Computed values

Formula  System  Theory  Remark  Result
interstitial hydrogen in amorphous InGaZnO4 quenched at 270 K/ps  168-atom sample no. 2  DFT-HSE06  a learned potential made the glass; not checked against measurements; the RPA puts such levels lower in energy  level depth EC − ε(+1/-1) with each charge at its own most stable site (charge -1 limited to the hydride form) -0.84 eV; (+1/-1) charge transition level below the conduction band minimum, between the most stable site of each charge state -0.47 eV
interstitial molecular O2 in amorphous indium gallium oxide (In:Ga = 3:1)  at a site beside a void where it rests at charge 0 as a triplet O2 molecule, with O bonded to In at 2.57 Å, and O bonded to In at 2.47 Å  DD-PBE0  a learned potential made the glass; not checked against measurements, and a related check on crystals missed; one site in one model  charge-state transition level (−2/0) under the CBM 0.96 eV; charge-state transition level (−1/0) under the CBM 1.08 eV; charge-state transition level (−2/−1) under the CBM 0.84 eV
interstitial molecular O2 in amorphous indium gallium oxide (In:Ga = 1:5)  at a site beside a void where it rests at charge 0 as a triplet O2 molecule, with O bonded to no metal, and O bonded to no metal  HISS  a learned potential made the glass; not checked against measurements, and a related check on crystals missed; one site in one model; includes a lasting rearrangement of the glass  charge-state transition level (−2/0) under the CBM 1.34 eV; charge-state transition level (−2/−1) under the CBM 1.21 eV
O interstitial in amorphous In-Ga-Zn-O (In:Ga:Zn = 1:4:1)  at a site where it rests at charge 0 as a peroxide ion, with O bonded to Ga at 1.91 Å, Zn at 1.94 Å, and O bonded to Ga at 1.86 Å, In at 2.26 Å  HSE06 (relaxed in HSE06)  a learned potential made the glass; not checked against measurements, and a related check on crystals missed; the RPA puts such levels lower in energy; one site in one model; includes a lasting rearrangement of the glass  charge-state transition level (−2/0) under the CBM 1.26 eV
O interstitial in amorphous In-Ga-Zn-O (In:Ga:Zn = 1:3:2)  at a site where it rests at charge 0 as a peroxide ion, with O bonded to Ga at 1.87 Å, Zn at 2.05 Å, and O bonded to Zn at 2.07 Å, In at 2.14 Å  HSE06 (relaxed in HSE06)  a learned potential made the glass; not checked against measurements, and a related check on crystals missed; one site in one model; a lower form of another sort isn't counted  charge-state transition level (−1/0) under the CBM 0.65 eV; charge-state transition level (−2/−1) under the CBM 1.78 eV; acceptor ionization energy (−1/0) 2.34 eV; charge-state transition level (−2/−1) referenced to the VBM 1.21 eV
chlorine incorporated in place of oxygen in the amorphous Ga2O3 network  at an O site originally bonded to Ga at 1.86 Å, Ga at 1.86 Å, Ga at 1.91 Å  DFT-r2SCAN  a learned potential made the glass; not checked against measurements; one site in one model; the ion has left its site, so it's more like an interstitial near a neutral vacancy; includes a lasting rearrangement of the glass  charge-state transition level (−1/+1) under the CBM -0.29 eV
single F-for-O substitution in an amorphous oxide with cation composition In:Ga:Zn = 2:2:1  mean over sites  HISS  a learned potential made the glass; not checked against measurements; some sites trap no further electrons; some of its traps are shallow in r2SCAN, and may ionise in a larger cell  charge-state transition level (−1/+1) under the CBM -0.42 eV
substitutional F on the O site in amorphous In-Zn-O (In:Zn = 1:1)  at an O site originally bonded to Zn at 1.96 Å, In at 2.09 Å, In at 2.14 Å, Zn at 2.22 Å  DD-PBE0  a learned potential made the glass; not checked against measurements; one site in one model; includes a lasting rearrangement of the glass  charge-state transition level (−1/+1) under the CBM -0.99 eV
single Cl-for-O substitution in an amorphous oxide with cation composition In:Ga:Zn = 1:1:2  at an O site originally bonded to Ga at 1.88 Å, Zn at 2.02 Å, Zn at 2.07 Å, Zn at 2.08 Å  HSE06 (relaxed in HSE06)  a learned potential made the glass; not checked against measurements; one site in one model; may include the glass's own relaxation  charge-state transition level (−1/+1) under the CBM -1.09 eV
an O vacancy in amorphous In-Ga oxide (In:Ga = 2:1)  180-atom sample no. 7  DD-PBE0  a learned potential made the glass; not checked against measurements  (+2/0) charge transition level below the conduction band minimum, between the most stable site of each charge state -0.25 eV
single N-for-O substitution in an amorphous oxide with cation composition In:Ga:Zn = 2:3:1  at an O site originally bonded to Ga at 1.84 Å, Ga at 1.85 Å, In at 2.16 Å  HSE06 (relaxed in HSE06)  a learned potential made the glass; not checked against measurements, and a related check on crystals missed; one site in one model  donor ionization energy (0/+1) 1.85 eV; charge-state transition level (−1/0) under the CBM 0.96 eV; charge-state transition level (−1/+1) referenced to the VBM 1.39 eV; charge-state transition level (0/+1) referenced to the VBM 0.94 eV; acceptor ionization energy (−1/0) 1.83 eV
single N-for-O substitution in an amorphous oxide with cation composition In:Ga:Zn = 2:1:3  at an O site originally bonded to In at 2.10 Å, In at 2.10 Å, Zn at 2.17 Å, In at 2.26 Å  HISS  a learned potential made the glass; not checked against measurements, and a related check on crystals missed; a single hole may be bound too weakly; one site in one model  donor ionization energy (0/+1) 0.98 eV; charge-state transition level (−1/0) under the CBM 0.72 eV; charge-state transition level (0/+1) referenced to the VBM 2.21 eV; acceptor ionization energy (−1/0) 2.47 eV
interstitial O in amorphous In-Ga-Zn oxide (In:Ga:Zn = 1:3:6)  at a site where it rests at charge 0 as a peroxide ion, with O bonded to Zn at 1.97 Å, In at 2.19 Å, and O bonded to Ga at 1.86 Å, Zn at 2.13 Å, Zn at 2.23 Å  DD-PBE0  a learned potential made the glass; not checked against measurements, and a related check on crystals missed; one site in one model  charge-state transition level (−2/0) under the CBM 1.71 eV; charge-state transition level (−2/0) referenced to the VBM 1.99 eV
H interstitial in amorphous In-Ga-Zn-O (In:Ga:Zn = 2:1:2)  161-atom sample no. 2  HISS  a learned potential made the glass; not checked against measurements  level depth EC − ε(+1/-1) with each charge at its own most stable site (charge -1 limited to the hydride form) -0.76 eV; (+1/-1) charge transition level below the conduction band minimum, between the most stable site of each charge state -0.51 eV
substitutional N on the O site in amorphous In-Zn-O (In:Zn = 5:1)  at an O site originally bonded to In at 2.04 Å, In at 2.11 Å, In at 2.15 Å  DFT-r2SCAN  a learned potential made the glass; not checked against measurements, and a related check on crystals missed; the RPA puts such levels lower in energy; one site in one model  charge-state transition level (−1/+1) under the CBM 0.40 eV
O interstitial in amorphous In-Ga-Zn-O (In:Ga:Zn = 4:1:1)  at a site where it rests at charge 0 as a peroxide ion, with O bonded to In at 2.16 Å, In at 2.18 Å, and O bonded to Zn at 2.07 Å, In at 2.32 Å, In at 2.40 Å  HSE06 (relaxed in HSE06)  a learned potential made the glass; not checked against measurements, and a related check on crystals missed; the RPA puts such levels lower in energy; one site in one model  charge-state transition level (−2/0) under the CBM 0.95 eV
N on O's site in amorphous In-Zn oxide (In:Zn = 1:2)  at an O site originally bonded to Zn at 1.88 Å, In at 2.03 Å, In at 2.05 Å  DFT-r2SCAN  a learned potential made the glass; not checked against measurements, and a related check on crystals missed; the RPA puts such levels lower in energy; one site in one model  charge-state transition level (−1/+1) under the CBM 0.60 eV
Cl on O's site in amorphous In-Ga-Zn oxide (In:Ga:Zn = 3:1:1)  at an O site originally bonded to In at 2.06 Å, In at 2.06 Å, In at 2.17 Å  HISS  a learned potential made the glass; not checked against measurements; one site in one model; includes a lasting rearrangement of the glass  charge-state transition level (−1/+1) under the CBM -0.42 eV
O interstitial in amorphous In-Ga-Zn-O (In:Ga:Zn = 1:1:4)  at a site where it rests at charge 0 as a peroxide ion, with O bonded to Zn at 2.00 Å, In at 2.23 Å, and O bonded to Zn at 1.97 Å, Zn at 1.98 Å  DFT-r2SCAN  a learned potential made the glass; not checked against measurements, and a related check on crystals missed; a single hole may be bound too weakly; one site in one model; includes a lasting rearrangement of the glass; a lower form of another sort isn't counted  charge-state transition level (−1/0) under the CBM 0.69 eV; charge-state transition level (−2/−1) under the CBM 0.94 eV; acceptor ionization energy (−1/0) 0.57 eV; charge-state transition level (−2/−1) referenced to the VBM 0.31 eV
oxygen interstitial defect in a-Ga-Zn-O, Ga/Zn = 5/1  at a site where it rests at charge 0 as a peroxide ion, with O bonded to Ga at 1.94 Å, Ga at 2.03 Å, and O bonded to Ga at 1.91 Å, Ga at 2.08 Å  DD-PBE0  a learned potential made the glass; not checked against measurements, and a related check on crystals missed; a single hole may be bound too weakly; one site in one model; a lower form of another sort isn't counted  charge-state transition level (−1/0) under the CBM 1.85 eV; charge-state transition level (−2/−1) under the CBM 2.87 eV; acceptor ionization energy (−1/0) 2.80 eV; charge-state transition level (−2/−1) referenced to the VBM 1.78 eV
single N-for-O substitution in an amorphous oxide with cation composition In:Ga:Zn = 1:2:1  at an O site originally bonded to Ga at 1.84 Å, Zn at 1.88 Å, Ga at 1.88 Å  DFT-HSE06  a learned potential made the glass; not checked against measurements, and a related check on crystals missed; the RPA puts such levels lower in energy; one site in one model; may include the glass's own relaxation  charge-state transition level (−1/+1) under the CBM 0.52 eV
an O vacancy in amorphous In-Ga oxide (In:Ga = 1:1)  180-atom sample no. 4  HSE06 (relaxed in HSE06)  a learned potential made the glass; not checked against measurements; the RPA puts such levels lower in energy; corrected for the glass's own relaxation  (+2/0) charge transition level below the conduction band minimum, between the most stable site of each charge state -0.01 eV
O interstitial in amorphous In-Ga-Zn-O (In:Ga:Zn = 3:2:1)  at a site where it rests at charge 0 as a peroxide ion, with O bonded to In at 2.10 Å, In at 2.12 Å, and O bonded to Zn at 2.18 Å, In at 2.21 Å  DD-PBE0  a learned potential made the glass; not checked against measurements, and a related check on crystals missed; one site in one model  charge-state transition level (−2/0) under the CBM 1.19 eV; charge-state transition level (−2/0) referenced to the VBM 1.85 eV
interstitial molecular O2 in amorphous indium gallium oxide (In:Ga = 1:2)  at a site beside a void where it rests at charge 0 as a triplet O2 molecule, with O bonded to no metal, and O bonded to no metal  HISS  a learned potential made the glass; not checked against measurements, and a related check on crystals missed; one site in one model; includes a lasting rearrangement of the glass  charge-state transition level (−2/0) under the CBM 1.08 eV; charge-state transition level (−1/0) under the CBM 0.89 eV; charge-state transition level (−2/−1) under the CBM 1.26 eV